GGA-PBEsol run on MgTa3Fe8 intermetallic (P3m1) finished: electronic DOS in a window of about ±0.4 eV centered on the Fermi energy = 1.186 states/eV per atom, degree of spin polarisation around E_F = -3.13 %, maximum local spin moment = 1.031 Bohr magnetons
HSEsol run on TaWMo3 intermetallic (I4mm) finished: electronic DOS in a window of about ±0.4 eV centered on the Fermi energy = 0.308 states/eV per atom